Simulation summary

The (110) surface of Ir3PtAl4 [P4/mmm] (6.2 Å film) was studied in r²SCAN, where its average nearest-neighbor distance equals 2.580 Å, its slab thickness between the outermost nuclei equals 4.337 Å and its shortest interatomic distance equals 2.541 Å.